Task: estimate the DFT-r2SCAN result for RhNi₈V₂ in C2/m, monoclinic.
Answer: elastic constant (C46) -2.1 GPa